Calculated properties

When fluorinated monoclinic HfO2(001) with a bridging F coverage of 7.6 per nm², in which 0.9 O per nm² have been replaced by 2 F each (in-plane supercell area: 1.05 nm2) is calculated with r2SCAN+rVV10 (remark: a rebuilt layer, which a real surface needn't reach; from a provisional projection; the starting surface has a lower form), the mean F-Hf ICOHP for added F bonded to 1 Hf is -7.26 eV and the ICOBI-derived mean bond order of F–Hf bonds formed by added F having 1 Hf in the first coordination shell is 0.86.